Computed values

Ba2TlSbO6 (space group I4/m)
functional: SevenNet-0 (machine-learned potential)
remark: doubtful: the cell is unstable against strain in DFT
bulk modulus: 112 GPa

MoAl4 (space group R-3m)
functional: PBEsol
bulk modulus: 113 GPa